ordered Mg0.25Zn0.75S (space group P3m1) by SevenNet-0 (machine-learned potential) => energy of formation -0.95 eV/atom
Bi3AlO6 (space group R3) by rSCAN (remark: doubtful: it includes the strain energy of another functional's geometry) => energy of formation -1.62 eV/atom
PbMgSe2 (space group P3m1) by DFT (PBEsol) => energy of formation -0.71 eV/atom
TaVN2 (space group Imm2) by PET-OMAD-S (machine-learned potential) => energy of formation -1.35 eV/atom
ordered Ta0.5Nb0.5WS4 (space group Pmm2) by DFT (LDA) => energy of formation -1.10 eV/atom
Ba2CuS3 (space group P-6) by DFT (PBE) => energy of formation -1.10 eV/atom
SrPbIr2O6 (space group Pmn21) by DFT (r2SCAN) => energy of formation -1.35 eV/atom
Ru3RhCo2Al6 (space group Cmmm) by BLYP (remark: doubtful: it includes the strain energy of another functional's geometry) => energy of formation -0.69 eV/atom
HfWO5 (space group I4mm) by DFT (PBE) (remark: doubtful: it includes the strain energy of another functional's geometry) => energy of formation -2.64 eV/atom
magnesium oxide by r2SCAN+rVV10 (remark: doubtful: it includes the strain energy of another functional's geometry) => energy of formation -3.02 eV/atom; vs expt.: formation enthalpy = -143.84 kcal/mol, or -3.1188 eV/atom (periclase)
Ga2AlN3 (space group P3m1) by DFT (PBEsol) => energy of formation -0.91 eV/atom
Cs2AgAuCl6 (space group Fm-3m) by PET-OMat-S (machine-learned potential) => energy of formation -1.21 eV/atom
TiNbRu2 (space group P4/mmm) by revTPSS (remark: doubtful: it includes the strain energy of another functional's geometry) => energy of formation -0.47 eV/atom
RuCo2TiSi4 (space group R-3m) by BLYP (remark: doubtful: it includes the strain energy of another functional's geometry) => energy of formation -0.20 eV/atom
Bi2SeTe2 (space group Cm) by PBE+D3(BJ) => energy of formation -0.21 eV/atom; vs expt.: Bi2SeTe2 (R-3m): formation enthalpy = -112 kJ/mol
Bi7Br3 (space group C2/m) by PET-OMat-S (machine-learned potential) (remark: doubtful: it includes the strain energy of another functional's geometry) => energy of formation -0.12 eV/atom